When a Zn atom (with a share of the trapped electrons; neighbours O at 1.98, 2.20 and 2.23 Å; nearest metal Ga at 2.42 Å; 1.77 Å from the defect) at an O vacancy (charge 0; the missing O was bonded to 1 Ga and 2 Zn; nearest metals Ga at 1.4 Å, Zn at 1.8 Å, Ga at 2.9 Å, Zn at 3.1 Å and Ga at 3.8 Å) in low-density a-InGaZnO4 (ρ = 5.53 g/cm³) is calculated with r2SCAN (remark: such values missed their lab check; a learned potential made the glass), the quadrupole coupling C_Q of ⁶⁷Zn is -32.3 MHz and the field-gradient asymmetry η is 0.13.